Computed values

crystal & case & method & remark & result \\
\hline
silanol-terminated SiO2(101) in the α-cristobalite structure, α_OH = 4.9 OH/nm² (single silanols only) & reaction O-HfI3* + H2O → O-HfI2(OH)* + HI (co-reactant's ligand exchange; following O-H* + HfI4 → O-HfI3* + HI; the grafted Hf is bonded to one O and one OH of the surface), lateral cell area of 1.63 nm² & HSE06-D3(BJ)//r2SCAN+rVV10 & not checked against measurements & adsorption energy before reaction (negative if bound) -1.16 eV; reaction energy (from the separated reactants to the separated products) 0.24 eV; reaction energy (from the separated reactants to the adsorbed products, before desorption) -0.24 eV; desorption energy of the gaseous product 0.47 eV \\
clean Si(001)-2×1 with rebonded SB steps & reaction SiH4(g) → SiH3* + H* (dissociative adsorption) at two neighbouring rebonded atoms at a step's foot (bare Si and bare Si), 4.73 nm² cell & HSE06-D3(BJ)//r2SCAN+rVV10 & not checked against measurements; the steps were kept buckled, though a level form with spins is lower in some methods & adsorption energy before reaction (negative if bound) -0.55 eV \\